First-principles data

diffusion of the pair of substitutional Ru and a vacancy on Al sites along the Σ5 (310)[001] symmetric tilt grain boundary in L12 Al3Sc was studied in r²SCAN (remark: not checked against measurements), where its E_seg relative to the same defect in bulk Al3Sc (negative = bound) equals -2.69 eV.